First-principles data

Crystal & Space group & Case & Method & Remark & Result \\
\hline
Ag$_2$Ca$_3$Ge$_4$ & C2/m & (010) surface plane, 6.5 Å thin film & BEEF-vdW & - & average DOS within approximately ±0.2 eV of the Fermi level 0.486 states/eV per atom \\
VWGeSi3 & Amm2 & (010) surface, 6.8 Å film & DFT (r2SCAN) & doubtful: the cells may be in different spin or electronic states, so their differences needn't come from the stated change & average DOS within approximately ±0.2 eV of the Fermi level 0.409 states/eV per atom \\
ordered PtSe$_{1.5}$Te$_{0.5}$ & P2$_1$/m & sheet, 3 ML & rVV10 & - & average DOS within approximately ±0.2 eV of the Fermi level 0.298 states/eV per atom \\
In$_4$Au$_5$Co & Cm & (010) surface plane, 8.8 Å thin film & DFT-PBEsol & - & average DOS within approximately ±0.2 eV of the Fermi level 0.595 states/eV per atom; spin polarization around the Fermi energy -29.28 %; largest local magnetic moment (spin contribution) 1.165 μB \\
InAu$_2$Ni & - & (100) film, t$_{film}$ ≈ 8 Å, surface ∥ parent {110}_tet, Sn replacing the outermost In & HSEsol & doubtful & average DOS within approximately ±0.2 eV of the Fermi level 0.290 states/eV per atom \\
Pd6AuIn8 & R-3 & (11-20) surface, 7.8 Å film & r2SCAN+SOC & - & average DOS within approximately ±0.2 eV of the Fermi level 0.406 states/eV per atom \\
NiRu$_4$Zr$_5$ & P4/mmm & (110) surface plane, 9.1 Å thin film & DFT (r2SCAN) & - & average DOS within approximately ±0.2 eV of the Fermi level 0.724 states/eV per atom \\
SnSi$_4$C$_3$Ge$_2$ & Imm2 & sheet, layer count 1 & optB88-vdW & - & average DOS within approximately ±0.2 eV of the Fermi level 0.163 states/eV per atom \\
Fe6Ga & R-3m & (0001) surface, 11.4 Å film & DFT-PBEsol & - & average DOS within approximately ±0.2 eV of the Fermi level 1.018 states/eV per atom; spin polarization around the Fermi energy -20.58 %; largest local magnetic moment (spin contribution) 2.927 μB \\
Ti$_5$Sb & Cmmm & (010) surface plane, 19.5 Å thin film & DFT (LDA) & - & average DOS within approximately ±0.2 eV of the Fermi level 1.519 states/eV per atom \\
PdBaP & P$\bar{6}$m2 & (11$\bar{2}$0) surface plane, 6.2 Å thin film & DFT (r2SCAN) & - & average DOS within approximately ±0.2 eV of the Fermi level 0.871 states/eV per atom \\
MoTiNb$_2$C$_4$ & I$\bar{4}$m2 & (100) surface plane, 4.4 Å thin film & DFT (r2SCAN) & doubtful & average DOS within approximately ±0.2 eV of the Fermi level 0.346 states/eV per atom \\
YTe2 & P4/nmm & (100) surface, 19.7 Å film & DFT (r2SCAN) & doubtful & average DOS within approximately ±0.2 eV of the Fermi level 0.232 states/eV per atom \\
Mo$_2$Ta$_6$Hf & C2/m & (100) surface plane, 9.8 Å thin film & SCAN+rVV10 & - & average DOS within approximately ±0.2 eV of the Fermi level 1.032 states/eV per atom \\
D019 SnNi$_3$ & - & (0001) surface plane, 8.4 Å thin film & DFT-PBEsol & doubtful: the average over energy may be far from the value at the Fermi level itself, and can even change the other way & average DOS within approximately ±0.2 eV of the Fermi level 1.202 states/eV per atom \\
AgBa$_2$O$_4$ & I4/mmm & (001) surface plane, 6.4 Å thin film & HSE12s & - & average DOS within approximately ±0.2 eV of the Fermi level 0.065 states/eV per atom \\
Rh5Zn & P4/mmm & - & HSE12s & - & average DOS within approximately ±0.2 eV of the Fermi level 0.767 states/eV per atom \\
In$_3$AuCa$_3$Ge$_2$ & P$\bar{6}$2m & (10$\bar{1}$0) surface plane, 6.3 Å thin film & hybrid DFT (HSE06) & - & average DOS within approximately ±0.2 eV of the Fermi level 0.589 states/eV per atom \\
SnFe$_5$ & P$\bar{3}$m1 & - & hybrid DFT (HSE06) & - & average DOS within approximately ±0.2 eV of the Fermi level 0.191 states/eV per atom; spin polarization around the Fermi energy 23.39 %; largest local magnetic moment (spin contribution) 3.084 μB \\
Pt$_5$Co & P$\bar{6}$2m & (10$\bar{1}$0) surface plane, 12.3 Å thin film & WC & - & average DOS within approximately ±0.2 eV of the Fermi level 1.650 states/eV per atom; spin polarization around the Fermi energy -25.01 %; largest local magnetic moment (spin contribution) 2.085 μB \\
TaIr5 & Cmmm & (100) surface, 7.7 Å film & hybrid DFT (HSE06) & - & average DOS within approximately ±0.2 eV of the Fermi level 0.735 states/eV per atom \\
ordered SrMg$_{0.5}$Zn$_{0.5}$ & - & (110) film, approx. thickness 8 Å, Tl instead of the outermost Mg & DFT (LDA) & doubtful & average DOS within approximately ±0.2 eV of the Fermi level 0.953 states/eV per atom \\
W$_2$TaTi & Imm2 & (010) surface plane, 6.8 Å thin film & DFT-PBEsol & - & average DOS within approximately ±0.2 eV of the Fermi level 1.133 states/eV per atom \\
La4CuZn & P4/mmm & (110) surface, 10.5 Å film & vdW-DF3-opt1 & - & average DOS within approximately ±0.2 eV of the Fermi level 1.299 states/eV per atom \\
CuNi$_2$Co & R$\bar{3}$m & (11$\bar{2}$0) surface plane, 4.9 Å thin film & DFT-PBEsol & - & average DOS within approximately ±0.2 eV of the Fermi level 1.132 states/eV per atom; spin polarization around the Fermi energy -68.15 %; largest local magnetic moment (spin contribution) 1.942 μB \\
AlNiTh & P$\bar{6}$2m & (10$\bar{1}$0) surface plane, 12.0 Å thin film & MGGAC & - & average DOS within approximately ±0.2 eV of the Fermi level 0.625 states/eV per atom \\
Ni$_2$FeNb & I4/mmm & - & DFT-PBEsol & - & average DOS within approximately ±0.2 eV of the Fermi level 0.808 states/eV per atom; mean carrier speed at the Fermi energy 2.730 10⁵ m/s; spin polarization around the Fermi energy -56.90 %; G$_{VRH}$ 96.05 GPa; isotropic Young's modulus in the Voigt–Reuss–Hill (VRH) scheme 251.5 GPa; C$_{11}$ 274.9 GPa \\
ScLa$_2$Mg$_5$ & I4/mmm & (100) surface plane, 7.5 Å thin film & DFT (r2SCAN) & doubtful: the cell's symmetry or starting geometry may have kept it from a lower structure & average DOS within approximately ±0.2 eV of the Fermi level 1.132 states/eV per atom \\
HfSc$_4$Y & Amm2 & (110) surface plane, 8.3 Å thin film & hybrid DFT (HSE06) & - & average DOS within approximately ±0.2 eV of the Fermi level 1.136 states/eV per atom \\
GaCu$_2$Ca$_2$ & C2/c & (010) surface plane, 11.1 Å thin film & DFT (r2SCAN) & - & average DOS within approximately ±0.2 eV of the Fermi level 0.586 states/eV per atom \\
Ba1 O6 Pd1 Sb1 & P312 & (11-20) facet, slab thickness = 7.9 Å & DFT-PBEsol & - & average DOS within approximately ±0.2 eV of the Fermi level 0.828 states/eV per atom \\
Pd8In & - & (110) film, about 12 Å thick ({100} on the underlying cubic axes), with Cu for the outermost Pd & DFT (r2SCAN) & - & average DOS within approximately ±0.2 eV of the Fermi level 0.516 states/eV per atom \\